Relaxed structures from a DFT study of the etch step *GaCl + *O + HCl(g) → *GaCl-Cl + *O-H (HCl splitting its H-Cl bond; once the site has reacted with 1 HCl) on bare amorphous InGaZnO4

They can include metastable forms, forms that only their symmetry keeps from distorting, and reference structures, such as a clean host or a free molecule. Many lattices were held, and may come from another functional. Learned potentials proposed many of the starting structures, and made any amorphous part.

A slab (1 Cl, 12 Ga, 7 H, 12 In, 51 O and 12 Zn atoms), relaxed in r2SCAN+rVV10 with the first 49 atoms held:
95
Lattice="10.829 0 0 0.3179 10.7511 0 0 0 25" pbc="T T F"
H 6.159 1.301 6.038
H 9.985 6.903 6
O 6.706 1.677 6.732
H 1.831 8.44 6.737
O 10.09 6.826 6.95
O 8.868 9.608 7.05
H 6.772 5.285 7.134
O 2.513 8.651 7.381
H 3.297 10.146 7.561
Zn 3.717 7.121 7.902
Zn 6.086 3.032 8.03
O 6.423 4.947 7.963
O 2.601 5.678 8.016
In 7.698 0.346 8.124
Zn 0.766 6.134 8.088
Ga 9.493 8.29 8.071
O 3.888 10.652 8.162
O 5.386 7.717 8.442
O 4.489 2.702 9.114
O 0.259 7.92 9.051
O 1.716 3.176 9.243
Zn 1.709 9.127 9.236
Ga 4.83 9.322 9.173
O 7.258 2.042 9.269
In 2.622 1.39 9.402
H 9.552 5.044 9.396
O 10.501 5.272 9.447
O 6.345 10.305 9.376
O 8.415 7.617 9.45
In 3.377 4.463 9.578
In 6.727 6.307 9.645
O 9.246 10.389 9.787
O 0.994 0.127 9.881
O 3.435 8.629 10.243
In 5.629 1.426 10.6
O 8.09 4.944 10.619
O 4.987 5.459 10.582
Ga 10.218 0.599 10.681
O 9.913 2.411 10.734
Zn 8.079 2.971 10.749
In 10.23 7.105 10.838
In 7.68 9.351 10.783
In 0.573 3.853 10.89
O 3.678 0.929 11.12
O 2.184 5.177 11.183
Zn 4.381 7.154 11.381
O 6.287 7.765 11.385
O 6.467 2.804 11.964
Zn 2.419 8.977 11.968
O 0.567 8.485 11.912
O 6.598 0.096 11.97
O 10.428 5.55 12.211
Zn 5.712 4.576 12.303
O 1.527 2.505 12.426
Ga 8.687 5.013 12.439
O 8.754 8.313 12.395
O 10.002 0.343 12.549
Ga 2.92 1.268 12.801
O 3.18 7.301 12.898
Ga 10.229 9.311 13.068
In 2.368 5.355 13.232
O 7.165 5.715 13.195
Ga 7.073 7.574 13.204
O 9.007 3.394 13.276
O 2.794 10.278 13.29
In 6.39 1.243 13.616
O 4.285 4.604 13.622
In 10.707 2.097 13.664
O 4.339 1.708 13.901
O 5.673 8.583 14.012
Zn 3.819 8.486 14.344
O 1.2 4.609 14.778
O 6.53 2.925 14.928
Ga 4.691 3.308 14.876
O 10.642 9.548 14.875
Ga 8.28 3.347 15.027
O 7.9 7.838 15.039
O 1.4 1.498 15.058
Zn 1.891 10.415 15.064
O 7.503 10.702 15.077
Zn 9.022 0.118 15.389
O 9.432 1.945 15.403
Ga 6.631 9.147 15.506
O 2.461 8.712 15.658
O 8.901 4.889 15.781
Zn 0.792 8.012 15.814
Ga 10.771 4.998 16.142
In 1.98 3.049 16.312
Ga 8.539 6.671 16.283
O 10.435 6.805 16.445
O 3.925 3.355 16.479
Cl 5.338 9.362 17.183
O 0.516 3.871 17.404
O 7.619 6.985 17.776
H 7.886 6.454 18.532

A slab (1 Cl, 12 Ga, 7 H, 12 In, 51 O and 12 Zn atoms), relaxed in r2SCAN+rVV10 with the first 49 atoms held:
95
Lattice="10.829 0 0 0.3179 10.7511 0 0 0 25" pbc="T T F"
H 6.159 1.301 6.038
H 9.985 6.903 6
O 6.706 1.677 6.732
H 1.831 8.44 6.737
O 10.09 6.826 6.95
O 8.868 9.608 7.05
H 6.772 5.285 7.134
O 2.513 8.651 7.381
H 3.297 10.146 7.561
Zn 3.717 7.121 7.902
Zn 6.086 3.032 8.03
O 6.423 4.947 7.963
O 2.601 5.678 8.016
In 7.698 0.346 8.124
Zn 0.766 6.134 8.088
Ga 9.493 8.29 8.071
O 3.888 10.652 8.162
O 5.386 7.717 8.442
O 4.489 2.702 9.114
O 0.259 7.92 9.051
O 1.716 3.176 9.243
Zn 1.709 9.127 9.236
Ga 4.83 9.322 9.173
O 7.258 2.042 9.269
In 2.622 1.39 9.402
H 9.552 5.044 9.396
O 10.501 5.272 9.447
O 6.345 10.305 9.376
O 8.415 7.617 9.45
In 3.377 4.463 9.578
In 6.727 6.307 9.645
O 9.246 10.389 9.787
O 0.994 0.127 9.881
O 3.435 8.629 10.243
In 5.629 1.426 10.6
O 8.09 4.944 10.619
O 4.987 5.459 10.582
Ga 10.218 0.599 10.681
O 9.913 2.411 10.734
Zn 8.079 2.971 10.749
In 10.23 7.105 10.838
In 7.68 9.351 10.783
In 0.573 3.853 10.89
O 3.678 0.929 11.12
O 2.184 5.177 11.183
Zn 4.381 7.154 11.381
O 6.287 7.765 11.385
O 6.467 2.804 11.964
Zn 2.419 8.977 11.968
O 0.569 8.481 11.917
O 6.6 0.095 11.974
O 10.428 5.549 12.209
Zn 5.712 4.576 12.301
O 1.532 2.502 12.418
Ga 8.689 5.008 12.442
O 8.755 8.317 12.394
O 10.002 0.339 12.548
Ga 2.926 1.27 12.806
O 3.185 7.304 12.899
Ga 10.233 9.309 13.073
In 2.373 5.358 13.232
O 7.162 5.71 13.191
Ga 7.078 7.566 13.2
O 9.003 3.382 13.267
O 2.808 10.273 13.293
In 6.409 1.257 13.612
O 4.288 4.603 13.62
In 10.709 2.098 13.657
O 4.353 1.705 13.9
O 5.68 8.59 14.017
Zn 3.817 8.505 14.328
O 1.219 4.62 14.784
O 6.542 2.934 14.925
Ga 4.702 3.309 14.874
O 10.652 9.552 14.88
O 1.412 1.504 15.039
Ga 8.294 3.354 15.033
O 7.923 7.821 15.033
Zn 1.883 10.42 15.06
O 7.5 10.723 15.105
Zn 9.031 0.12 15.398
O 9.441 1.945 15.4
Ga 6.672 9.143 15.483
O 8.932 4.908 15.73
O 2.483 8.73 15.672
Zn 0.817 8.014 15.834
Ga 10.783 5.005 16.15
In 1.992 3.051 16.304
Ga 8.547 6.664 16.311
O 10.447 6.812 16.442
O 3.939 3.347 16.476
Cl 5.535 9.119 17.299
O 0.521 3.854 17.39
O 7.793 6.727 17.918
H 6.992 7.261 17.964

A slab (1 Cl, 12 Ga, 7 H, 12 In, 51 O and 12 Zn atoms), relaxed in r2SCAN+rVV10 with the first 49 atoms held:
95
Lattice="10.829 0 0 0.3179 10.7511 0 0 0 27.5" pbc="T T F"
H 6.159 1.301 6.038
H 9.985 6.903 6
O 6.706 1.677 6.732
H 1.831 8.44 6.737
O 10.09 6.826 6.95
O 8.868 9.608 7.05
H 6.772 5.285 7.134
O 2.513 8.651 7.381
H 3.297 10.146 7.561
Zn 3.717 7.121 7.902
Zn 6.086 3.032 8.03
O 6.423 4.947 7.963
O 2.601 5.678 8.016
In 7.698 0.346 8.124
Zn 0.766 6.134 8.088
Ga 9.493 8.29 8.071
O 3.888 10.652 8.162
O 5.386 7.717 8.442
O 4.489 2.702 9.114
O 0.259 7.92 9.051
O 1.716 3.176 9.243
Zn 1.709 9.127 9.236
Ga 4.83 9.322 9.173
O 7.258 2.042 9.269
In 2.622 1.39 9.402
H 9.552 5.044 9.396
O 10.501 5.272 9.447
O 6.345 10.305 9.376
O 8.415 7.617 9.45
In 3.377 4.463 9.578
In 6.727 6.307 9.645
O 9.246 10.389 9.787
O 0.994 0.127 9.881
O 3.435 8.629 10.243
In 5.629 1.426 10.6
O 8.09 4.944 10.619
O 4.987 5.459 10.582
Ga 10.218 0.599 10.681
O 9.913 2.411 10.734
Zn 8.079 2.971 10.749
In 10.23 7.105 10.838
In 7.68 9.351 10.783
In 0.573 3.853 10.89
O 3.678 0.929 11.12
O 2.184 5.177 11.183
Zn 4.381 7.154 11.381
O 6.287 7.765 11.385
O 6.467 2.804 11.964
Zn 2.419 8.977 11.968
O 0.57 8.481 11.916
O 6.602 0.095 11.973
O 10.427 5.548 12.208
Zn 5.71 4.576 12.302
O 1.529 2.499 12.413
Ga 8.688 5.011 12.441
O 8.756 8.315 12.392
O 10.003 0.34 12.548
Ga 2.924 1.27 12.807
O 3.188 7.305 12.9
Ga 10.232 9.309 13.071
In 2.375 5.359 13.231
O 7.161 5.713 13.189
Ga 7.077 7.569 13.198
O 8.998 3.386 13.269
O 2.812 10.271 13.292
In 6.408 1.257 13.61
O 4.288 4.601 13.621
In 10.706 2.106 13.652
O 4.352 1.705 13.9
O 5.682 8.592 14.017
Zn 3.819 8.51 14.329
O 1.21 4.618 14.774
O 6.54 2.933 14.926
Ga 4.699 3.307 14.877
O 10.654 9.553 14.878
O 1.416 1.507 15.027
Ga 8.29 3.358 15.035
O 7.924 7.827 15.031
Zn 1.878 10.421 15.053
O 7.507 10.724 15.098
Zn 9.037 0.125 15.398
O 9.44 1.95 15.397
Ga 6.675 9.147 15.481
O 8.921 4.914 15.737
O 2.487 8.737 15.675
Zn 0.824 8.016 15.834
Ga 10.777 5.008 16.141
In 1.984 3.054 16.298
Ga 8.549 6.675 16.313
O 10.45 6.815 16.437
O 3.93 3.346 16.478
Cl 5.539 9.132 17.297
O 0.514 3.858 17.384
O 7.815 6.763 17.927
H 7.022 7.309 17.976

A slab (2 Cl, 12 Ga, 8 H, 12 In, 51 O and 12 Zn atoms), relaxed in r2SCAN+rVV10 with the first 49 atoms held:
97
Lattice="10.829 0 0 0.3179 10.7511 0 0 0 27.5" pbc="T T F"
H 6.159 1.301 6.038
H 9.985 6.903 6
O 6.706 1.677 6.732
H 1.831 8.44 6.737
O 10.09 6.826 6.95
O 8.868 9.608 7.05
H 6.772 5.285 7.134
O 2.513 8.651 7.381
H 3.297 10.146 7.561
Zn 3.717 7.121 7.902
Zn 6.086 3.032 8.03
O 6.423 4.947 7.963
O 2.601 5.678 8.016
In 7.698 0.346 8.124
Zn 0.766 6.134 8.088
Ga 9.493 8.29 8.071
O 3.888 10.652 8.162
O 5.386 7.717 8.442
O 4.489 2.702 9.114
O 0.259 7.92 9.051
O 1.716 3.176 9.243
Zn 1.709 9.127 9.236
Ga 4.83 9.322 9.173
O 7.258 2.042 9.269
In 2.622 1.39 9.402
H 9.552 5.044 9.396
O 10.501 5.272 9.447
O 6.345 10.305 9.376
O 8.415 7.617 9.45
In 3.377 4.463 9.578
In 6.727 6.307 9.645
O 9.246 10.389 9.787
O 0.994 0.127 9.881
O 3.435 8.629 10.243
In 5.629 1.426 10.6
O 8.09 4.944 10.619
O 4.987 5.459 10.582
Ga 10.218 0.599 10.681
O 9.913 2.411 10.734
Zn 8.079 2.971 10.749
In 10.23 7.105 10.838
In 7.68 9.351 10.783
In 0.573 3.853 10.89
O 3.678 0.929 11.12
O 2.184 5.177 11.183
Zn 4.381 7.154 11.381
O 6.287 7.765 11.385
O 6.467 2.804 11.964
Zn 2.419 8.977 11.968
O 0.564 8.481 11.933
O 6.582 0.087 11.966
O 10.428 5.543 12.207
Zn 5.713 4.576 12.298
O 1.532 2.492 12.42
Ga 8.694 4.996 12.442
O 8.752 8.316 12.396
O 10.005 0.334 12.537
Ga 2.94 1.27 12.816
O 3.195 7.304 12.901
Ga 10.222 9.318 13.095
In 2.39 5.354 13.229
O 7.165 5.7 13.188
Ga 7.084 7.552 13.188
O 9.001 3.367 13.262
O 2.836 10.261 13.298
In 6.459 1.276 13.594
O 4.299 4.591 13.625
In 10.703 2.064 13.652
O 4.384 1.696 13.896
O 5.686 8.556 14.065
Zn 3.808 8.516 14.321
O 1.252 4.645 14.797
O 6.566 2.93 14.944
Ga 4.722 3.293 14.878
O 10.691 9.574 14.883
O 1.45 1.507 15.017
Ga 8.322 3.348 15.038
O 7.959 7.805 15.018
Zn 1.88 10.416 15.049
O 7.613 10.712 14.993
O 9.477 1.955 15.408
Ga 6.759 9.175 15.421
Zn 9.088 0.123 15.659
O 8.963 4.913 15.717
O 2.517 8.746 15.71
Zn 0.829 8.045 15.847
Ga 10.811 5.015 16.152
In 2.006 3.055 16.288
Ga 8.584 6.664 16.304
O 3.957 3.329 16.482
O 10.474 6.821 16.466
O 0.548 3.863 17.394
Cl 5.914 9.343 17.425
O 7.823 6.729 17.914
H 6.925 7.075 17.914
H 7.9 9.828 17.917
Cl 9.186 10.166 17.984

A slab (2 Cl, 12 Ga, 8 H, 12 In, 51 O and 12 Zn atoms), relaxed in r2SCAN+rVV10 with the first 49 atoms held:
97
Lattice="10.829 0 0 0.3179 10.7511 0 0 0 27.5" pbc="T T F"
H 6.159 1.301 6.038
H 9.985 6.903 6
O 6.706 1.677 6.732
H 1.831 8.44 6.737
O 10.09 6.826 6.95
O 8.868 9.608 7.05
H 6.772 5.285 7.134
O 2.513 8.651 7.381
H 3.297 10.146 7.561
Zn 3.717 7.121 7.902
Zn 6.086 3.032 8.03
O 6.423 4.947 7.963
O 2.601 5.678 8.016
In 7.698 0.346 8.124
Zn 0.766 6.134 8.088
Ga 9.493 8.29 8.071
O 3.888 10.652 8.162
O 5.386 7.717 8.442
O 4.489 2.702 9.114
O 0.259 7.92 9.051
O 1.716 3.176 9.243
Zn 1.709 9.127 9.236
Ga 4.83 9.322 9.173
O 7.258 2.042 9.269
In 2.622 1.39 9.402
H 9.552 5.044 9.396
O 10.501 5.272 9.447
O 6.345 10.305 9.376
O 8.415 7.617 9.45
In 3.377 4.463 9.578
In 6.727 6.307 9.645
O 9.246 10.389 9.787
O 0.994 0.127 9.881
O 3.435 8.629 10.243
In 5.629 1.426 10.6
O 8.09 4.944 10.619
O 4.987 5.459 10.582
Ga 10.218 0.599 10.681
O 9.913 2.411 10.734
Zn 8.079 2.971 10.749
In 10.23 7.105 10.838
In 7.68 9.351 10.783
In 0.573 3.853 10.89
O 3.678 0.929 11.12
O 2.184 5.177 11.183
Zn 4.381 7.154 11.381
O 6.287 7.765 11.385
O 6.467 2.804 11.964
Zn 2.419 8.977 11.968
O 0.584 8.489 11.88
O 6.557 0.047 12.031
O 10.436 5.542 12.211
Zn 5.709 4.589 12.307
O 8.79 8.28 12.278
O 1.493 2.457 12.416
Ga 8.695 5.016 12.431
O 9.93 0.317 12.506
Ga 2.91 1.253 12.809
O 3.201 7.306 12.907
Ga 10.225 9.282 13.05
In 2.36 5.386 13.24
O 7.177 5.716 13.21
Ga 7.077 7.587 13.174
O 8.991 3.394 13.271
O 2.845 10.252 13.296
In 6.42 1.259 13.608
In 10.651 2.001 13.638
O 4.283 4.588 13.622
O 4.36 1.695 13.889
O 5.67 8.378 14.224
Zn 3.772 8.429 14.439
O 1.215 4.63 14.792
O 8.129 8.005 14.779
O 10.686 9.591 14.785
Ga 4.67 3.287 14.873
O 1.376 1.468 15.019
O 6.528 2.846 14.998
Ga 8.285 3.347 15.015
Zn 1.88 10.367 15.034
O 9.333 1.869 15.335
O 7.471 10.668 15.375
O 2.419 8.694 15.741
Ga 6.646 8.861 15.73
Zn 9.218 0.051 15.841
O 8.88 4.905 15.781
Ga 8.627 6.737 15.99
H 6.731 0.452 16.072
Ga 10.798 5.029 16.157
Zn 0.637 8.34 16.222
In 1.947 3.01 16.27
O 3.897 3.331 16.472
O 10.407 6.809 16.481
O 7.203 7.415 16.998
Cl 5.214 9.795 17.119
O 0.474 3.822 17.368
Cl 10.25 9.825 17.745
H 6.959 7.334 17.926

A slab (2 Cl, 12 Ga, 8 H, 12 In, 51 O and 12 Zn atoms), relaxed in r2SCAN+rVV10 with the first 49 atoms held:
97
Lattice="10.829 0 0 0.3179 10.7511 0 0 0 27.5" pbc="T T F"
H 6.159 1.301 6.038
H 9.985 6.903 6
O 6.706 1.677 6.732
H 1.831 8.44 6.737
O 10.09 6.826 6.95
O 8.868 9.608 7.05
H 6.772 5.285 7.134
O 2.513 8.651 7.381
H 3.297 10.146 7.561
Zn 3.717 7.121 7.902
Zn 6.086 3.032 8.03
O 6.423 4.947 7.963
O 2.601 5.678 8.016
In 7.698 0.346 8.124
Zn 0.766 6.134 8.088
Ga 9.493 8.29 8.071
O 3.888 10.652 8.162
O 5.386 7.717 8.442
O 4.489 2.702 9.114
O 0.259 7.92 9.051
O 1.716 3.176 9.243
Zn 1.709 9.127 9.236
Ga 4.83 9.322 9.173
O 7.258 2.042 9.269
In 2.622 1.39 9.402
H 9.552 5.044 9.396
O 10.501 5.272 9.447
O 6.345 10.305 9.376
O 8.415 7.617 9.45
In 3.377 4.463 9.578
In 6.727 6.307 9.645
O 9.246 10.389 9.787
O 0.994 0.127 9.881
O 3.435 8.629 10.243
In 5.629 1.426 10.6
O 8.09 4.944 10.619
O 4.987 5.459 10.582
Ga 10.218 0.599 10.681
O 9.913 2.411 10.734
Zn 8.079 2.971 10.749
In 10.23 7.105 10.838
In 7.68 9.351 10.783
In 0.573 3.853 10.89
O 3.678 0.929 11.12
O 2.184 5.177 11.183
Zn 4.381 7.154 11.381
O 6.287 7.765 11.385
O 6.467 2.804 11.964
Zn 2.419 8.977 11.968
O 0.563 8.482 11.934
O 6.577 0.087 11.959
O 10.427 5.543 12.207
Zn 5.714 4.577 12.299
O 1.534 2.49 12.42
Ga 8.693 4.996 12.441
O 8.753 8.315 12.394
O 10.005 0.335 12.537
Ga 2.943 1.268 12.816
O 3.196 7.301 12.903
Ga 10.219 9.32 13.098
In 2.395 5.348 13.228
O 7.168 5.7 13.193
Ga 7.086 7.554 13.191
O 9.008 3.374 13.275
O 2.841 10.259 13.297
In 6.465 1.27 13.591
O 4.303 4.585 13.629
In 10.708 2.059 13.655
O 4.389 1.692 13.895
O 5.693 8.555 14.07
Zn 3.817 8.516 14.321
O 1.249 4.623 14.787
Ga 4.727 3.285 14.88
O 10.702 9.573 14.882
O 7.655 10.685 14.935
O 1.456 1.504 15.019
O 6.57 2.918 14.951
Ga 8.325 3.339 15.044
O 7.965 7.808 15.017
Zn 1.886 10.413 15.049
O 9.489 1.953 15.418
Ga 6.766 9.18 15.429
Zn 9.096 0.119 15.672
O 2.529 8.747 15.712
O 8.956 4.89 15.774
Zn 0.842 8.046 15.837
Ga 10.823 5.006 16.146
In 2.013 3.047 16.289
Ga 8.596 6.666 16.283
O 10.49 6.813 16.447
O 3.962 3.32 16.485
O 0.571 3.878 17.407
Cl 5.921 9.51 17.402
O 7.686 6.902 17.803
H 7.82 9.841 17.867
Cl 9.142 10.124 17.962
H 7.962 6.3 18.502

A slab (2 Cl, 12 Ga, 8 H, 12 In, 51 O and 12 Zn atoms), relaxed in r2SCAN+rVV10 with the first 49 atoms held:
97
Lattice="10.829 0 0 0.3179 10.7511 0 0 0 27.5" pbc="T T F"
H 6.159 1.301 6.038
H 9.985 6.903 6
O 6.706 1.677 6.732
H 1.831 8.44 6.737
O 10.09 6.826 6.95
O 8.868 9.608 7.05
H 6.772 5.285 7.134
O 2.513 8.651 7.381
H 3.297 10.146 7.561
Zn 3.717 7.121 7.902
Zn 6.086 3.032 8.03
O 6.423 4.947 7.963
O 2.601 5.678 8.016
In 7.698 0.346 8.124
Zn 0.766 6.134 8.088
Ga 9.493 8.29 8.071
O 3.888 10.652 8.162
O 5.386 7.717 8.442
O 4.489 2.702 9.114
O 0.259 7.92 9.051
O 1.716 3.176 9.243
Zn 1.709 9.127 9.236
Ga 4.83 9.322 9.173
O 7.258 2.042 9.269
In 2.622 1.39 9.402
H 9.552 5.044 9.396
O 10.501 5.272 9.447
O 6.345 10.305 9.376
O 8.415 7.617 9.45
In 3.377 4.463 9.578
In 6.727 6.307 9.645
O 9.246 10.389 9.787
O 0.994 0.127 9.881
O 3.435 8.629 10.243
In 5.629 1.426 10.6
O 8.09 4.944 10.619
O 4.987 5.459 10.582
Ga 10.218 0.599 10.681
O 9.913 2.411 10.734
Zn 8.079 2.971 10.749
In 10.23 7.105 10.838
In 7.68 9.351 10.783
In 0.573 3.853 10.89
O 3.678 0.929 11.12
O 2.184 5.177 11.183
Zn 4.381 7.154 11.381
O 6.287 7.765 11.385
O 6.467 2.804 11.964
Zn 2.419 8.977 11.968
O 0.563 8.483 11.932
O 6.583 0.089 11.964
O 10.427 5.544 12.207
Zn 5.712 4.576 12.296
O 1.534 2.493 12.421
Ga 8.693 4.996 12.441
O 8.753 8.317 12.396
O 10.005 0.337 12.538
Ga 2.942 1.27 12.816
O 3.193 7.301 12.902
Ga 10.221 9.32 13.096
In 2.389 5.348 13.229
O 7.164 5.698 13.188
Ga 7.085 7.55 13.189
O 9.007 3.374 13.274
O 2.838 10.261 13.296
In 6.465 1.273 13.594
O 4.3 4.589 13.625
In 10.707 2.065 13.657
O 4.388 1.693 13.896
O 5.69 8.559 14.058
Zn 3.815 8.516 14.317
O 1.244 4.628 14.79
O 6.569 2.927 14.945
Ga 4.726 3.29 14.874
O 10.694 9.574 14.883
O 1.454 1.506 15.019
Ga 8.324 3.35 15.046
O 7.95 7.794 15.019
Zn 1.888 10.416 15.048
O 7.624 10.701 14.982
O 9.48 1.955 15.414
Ga 6.758 9.173 15.424
Zn 9.089 0.122 15.664
O 2.529 8.749 15.709
O 8.951 4.908 15.759
Zn 0.842 8.049 15.841
Ga 10.813 5.006 16.155
In 2.013 3.052 16.286
Ga 8.606 6.679 16.312
O 10.493 6.817 16.447
O 3.963 3.337 16.48
O 0.561 3.862 17.399
Cl 5.887 9.351 17.408
O 7.926 6.887 17.95
H 7.951 9.743 17.931
H 6.971 6.999 17.975
Cl 9.209 10.159 17.989

A slab (2 Cl, 12 Ga, 8 H, 12 In, 51 O and 12 Zn atoms), relaxed in r2SCAN+rVV10 with the first 49 atoms held:
97
Lattice="10.829 0 0 0.3179 10.7511 0 0 0 27.5" pbc="T T F"
H 6.159 1.301 6.038
H 9.985 6.903 6
O 6.706 1.677 6.732
H 1.831 8.44 6.737
O 10.09 6.826 6.95
O 8.868 9.608 7.05
H 6.772 5.285 7.134
O 2.513 8.651 7.381
H 3.297 10.146 7.561
Zn 3.717 7.121 7.902
Zn 6.086 3.032 8.03
O 6.423 4.947 7.963
O 2.601 5.678 8.016
In 7.698 0.346 8.124
Zn 0.766 6.134 8.088
Ga 9.493 8.29 8.071
O 3.888 10.652 8.162
O 5.386 7.717 8.442
O 4.489 2.702 9.114
O 0.259 7.92 9.051
O 1.716 3.176 9.243
Zn 1.709 9.127 9.236
Ga 4.83 9.322 9.173
O 7.258 2.042 9.269
In 2.622 1.39 9.402
H 9.552 5.044 9.396
O 10.501 5.272 9.447
O 6.345 10.305 9.376
O 8.415 7.617 9.45
In 3.377 4.463 9.578
In 6.727 6.307 9.645
O 9.246 10.389 9.787
O 0.994 0.127 9.881
O 3.435 8.629 10.243
In 5.629 1.426 10.6
O 8.09 4.944 10.619
O 4.987 5.459 10.582
Ga 10.218 0.599 10.681
O 9.913 2.411 10.734
Zn 8.079 2.971 10.749
In 10.23 7.105 10.838
In 7.68 9.351 10.783
In 0.573 3.853 10.89
O 3.678 0.929 11.12
O 2.184 5.177 11.183
Zn 4.381 7.154 11.381
O 6.287 7.765 11.385
O 6.467 2.804 11.964
Zn 2.419 8.977 11.968
O 0.587 8.456 11.919
O 6.543 0.057 11.994
O 10.431 5.54 12.211
Zn 5.689 4.551 12.317
O 8.812 8.301 12.258
Ga 8.688 5.003 12.425
O 1.531 2.629 12.487
O 9.95 0.368 12.554
Ga 2.884 1.321 12.751
O 3.148 7.254 12.915
Ga 10.24 9.321 13.025
O 2.486 10.434 13.144
In 2.295 5.262 13.244
O 7.168 5.69 13.207
Ga 7.122 7.561 13.15
O 9.007 3.416 13.308
O 4.227 4.51 13.599
In 6.337 1.157 13.667
In 10.704 2.133 13.708
O 4.296 1.649 13.888
O 5.705 8.314 14.171
Zn 3.998 7.611 14.613
O 8.199 7.95 14.725
O 1.053 4.553 14.786
O 10.685 9.592 14.841
O 6.484 2.882 14.917
Ga 4.632 3.24 14.888
Ga 8.223 3.337 15.018
Zn 1.94 10.509 14.959
O 7.456 10.6 15.142
O 1.315 1.559 15.162
Zn 8.976 0.105 15.348
O 9.36 1.935 15.411
Ga 6.673 8.985 15.616
O 2.363 8.814 15.749
O 8.799 4.877 15.882
Zn 0.605 8.115 15.863
Ga 8.522 6.704 15.983
Ga 10.711 4.992 16.211
Cl 3.651 6.211 16.29
In 1.966 3.11 16.378
O 3.931 3.065 16.513
O 10.339 6.812 16.501
H 2.947 8.808 16.53
O 7.29 7.653 17.028
Cl 5.034 9.729 16.973
O 0.508 3.925 17.488
H 6.674 7.349 17.704

A slab (2 Cl, 12 Ga, 8 H, 12 In, 51 O and 12 Zn atoms), relaxed in r2SCAN+rVV10 with the first 49 atoms held:
97
Lattice="10.829 0 0 0.3179 10.7511 0 0 0 27.5" pbc="T T F"
H 6.159 1.301 6.038
H 9.985 6.903 6
O 6.706 1.677 6.732
H 1.831 8.44 6.737
O 10.09 6.826 6.95
O 8.868 9.608 7.05
H 6.772 5.285 7.134
O 2.513 8.651 7.381
H 3.297 10.146 7.561
Zn 3.717 7.121 7.902
Zn 6.086 3.032 8.03
O 6.423 4.947 7.963
O 2.601 5.678 8.016
In 7.698 0.346 8.124
Zn 0.766 6.134 8.088
Ga 9.493 8.29 8.071
O 3.888 10.652 8.162
O 5.386 7.717 8.442
O 4.489 2.702 9.114
O 0.259 7.92 9.051
O 1.716 3.176 9.243
Zn 1.709 9.127 9.236
Ga 4.83 9.322 9.173
O 7.258 2.042 9.269
In 2.622 1.39 9.402
H 9.552 5.044 9.396
O 10.501 5.272 9.447
O 6.345 10.305 9.376
O 8.415 7.617 9.45
In 3.377 4.463 9.578
In 6.727 6.307 9.645
O 9.246 10.389 9.787
O 0.994 0.127 9.881
O 3.435 8.629 10.243
In 5.629 1.426 10.6
O 8.09 4.944 10.619
O 4.987 5.459 10.582
Ga 10.218 0.599 10.681
O 9.913 2.411 10.734
Zn 8.079 2.971 10.749
In 10.23 7.105 10.838
In 7.68 9.351 10.783
In 0.573 3.853 10.89
O 3.678 0.929 11.12
O 2.184 5.177 11.183
Zn 4.381 7.154 11.381
O 6.287 7.765 11.385
O 6.467 2.804 11.964
Zn 2.419 8.977 11.968
O 0.561 8.509 11.878
O 6.588 0.085 11.978
O 10.425 5.555 12.213
Zn 5.714 4.573 12.301
O 1.524 2.469 12.403
Ga 8.69 5.002 12.436
O 8.744 8.315 12.402
O 9.972 0.35 12.521
Ga 2.94 1.263 12.818
O 3.198 7.3 12.914
Ga 10.23 9.326 13.063
In 2.386 5.352 13.234
O 7.172 5.713 13.203
Ga 7.057 7.568 13.175
O 9.03 3.408 13.309
O 2.852 10.251 13.291
In 6.479 1.246 13.622
O 4.3 4.59 13.628
In 10.705 2.044 13.66
O 4.398 1.684 13.892
O 5.676 8.576 14.066
Zn 3.781 8.491 14.376
O 1.241 4.54 14.759
O 10.71 9.596 14.805
O 6.576 2.931 14.935
Ga 4.728 3.281 14.865
O 1.47 1.496 14.995
O 7.91 7.796 15.026
Zn 1.885 10.401 15.027
Ga 8.334 3.323 15.062
O 7.601 10.719 15.113
O 9.467 1.917 15.409
Ga 6.717 9.186 15.46
Zn 9.12 0.075 15.787
O 2.526 8.781 15.785
O 8.951 4.854 15.89
Ga 8.749 6.667 16.11
Ga 10.888 4.966 16.154
Zn 0.737 8.341 16.161
In 2.038 2.99 16.294
O 10.567 6.778 16.369
O 3.983 3.312 16.48
O 0.624 3.855 17.427
Cl 5.786 8.978 17.419
Cl 10.103 9.703 17.719
O 8.182 7.179 17.922
H 7.308 7.647 17.932
H 8.833 7.868 18.191
